DFT results

* intermetallic AgCu3Al2 in P3m1: LDA DOS near EF (about ±0.4 eV) 0.294 states/eV per atom
* La8As3PSe4 in C2: r2SCAN DOS near EF (about ±0.4 eV) 0.410 states/eV per atom, mixing enthalpy with respect to C2/c La2AsSe and C2/c La2PSe 0.479 meV atom⁻¹
* intermetallic MgScNi4 in F-43m, Mn substitutional on Ni (MnNi), 1 in 16: PBEsol DOS near EF (about ±0.4 eV) 0.778 states/eV per atom, spin polarization near the Fermi level -2.58 %, net spin magnetisation per cell 3.661 μB, maximum local spin moment 2.650 μB
* intermetallic Ca2ZnGa3Al4 in P-4m2, neutral vacant Ga site (VGa) (4-fold site), 30-atom cell: HISS DOS near EF (about ±0.4 eV) 0.242 states/eV per atom
* intermetallic Mg6In8Ga in R-3: HSE06 DOS near EF (about ±0.4 eV) 0.345 states/eV per atom
* titanium zirconium tantalum selenide (TiZr2TaSe8) in C2/m, Br substitutional on Se (BrSe) (site 1 of 4), 1 in 16: HSE12 DOS near EF (about ±0.4 eV) 0.135 states/eV per atom
* Hf2MoPtSi2 in Pmc21, Ga substituting for Si (site 1 of 2), 1 in 8: r2SCAN+SOC DOS near EF (about ±0.4 eV) 0.591 states/eV per atom
* hafnium zirconium titanium nitride (Hf5ZrTi2N4) in P1, neutral vacant Ti site (VTi), 36-atom cell: PBEsol DOS near EF (about ±0.4 eV) 0.528 states/eV per atom
* intermetallic MgSc2Mn in P4/mmm, neutral vacant Mg site (VMg), 32-atom cell: PBEsol DOS near EF (about ±0.4 eV) 1.008 states/eV per atom, spin polarization near the Fermi level -40.87 %, net spin magnetisation per cell 6.696 μB, maximum local spin moment 1.277 μB
* intermetallic Ta3W4Cr in P4/mmm: rMS-RPBEl DOS near EF (about ±0.4 eV) 0.554 states/eV per atom
* Hf6ZrC3N4 in C2/m, neutral vacant C site (VC) (site 2 of 2), 42-atom cell: LDA DOS near EF (about ±0.4 eV) 0.241 states/eV per atom
* intermetallic Ti2PtNiAl2 in P-6m2, neutral Ti-on-Pt antisite defect (TiPt), 36-atom cell: r2SCAN+SOC DOS near EF (about ±0.4 eV) 0.730 states/eV per atom
* Ti2NbMn3 in P4/mmm: revTPSS DOS near EF (about ±0.4 eV) 1.011 states/eV per atom
* Ca3Pt7Al2 in C2/m, neutral Ca vacancy (16-fold site), 36-atom cell: r2SCAN (remark: doubtful: a label or description may not fit the structure that was computed) DOS near EF (about ±0.4 eV) 0.425 states/eV per atom
* Ba4GeP in P4/mmm, C substituting for P, 1 in 4: AM05 DOS near EF (about ±0.4 eV) 0.566 states/eV per atom
* yttrium iridium cobalt silicide (Y2Ir4CoSi3) in P-4m2: HSE06 DOS near EF (about ±0.4 eV) 0.386 states/eV per atom, spin polarization near the Fermi level -1.41 %, maximum local spin moment 2.222 μB